With DD-PBE0 on HSE06 geometries, we obtain for the nitrogen vacancy (VN) in wurtzite aluminum nitride (charge -2, spin 1/2, about Cs symmetry, nucleus: Al with 3 N at 1.95 to 1.96 Å, 2.69 Å from the atom with the most spin, mean of 2 alike) (remark: the sign means little, as η is near 1) a ²⁷Al nuclear quadrupole coupling constant (NQCC) of -6.38 MHz.
With PBEsol on HSE06 geometries, we obtain for the aluminum vacancy (VAl) in theta-alumina (space group C2/m, #12) (charge 0, spin 3/2, on the Al site with 4 O at a mean 1.77 Å, about C2 symmetry, nucleus: Al with 6 O at 1.82 to 1.95 Å, part of the defect, 3.58 Å from the atom with the most spin) (remark: the ground state is unsure) a ²⁷Al nuclear quadrupole coupling constant (NQCC) of 6.15 MHz and an integrated spin magnetization in the atom's Voronoi volume of -0.006 electrons.
With PBEsol on HSE06 geometries, we obtain for a pair made of silicon-site aluminum and a fluorine interstitial (Al$_{\mathrm{Si}}$–F$_{\mathrm{i}}$) in α-quartz silica (charge -1, spin 1/2, about C1 symmetry, nucleus: Al with 4 O at 1.70 to 1.83 Å, part of the defect, 1.83 Å from the atom with the most spin) a ²⁷Al nuclear quadrupole coupling constant (NQCC) of 10.9 MHz and an integrated spin magnetization in the atom's Voronoi volume of -0.001 electrons.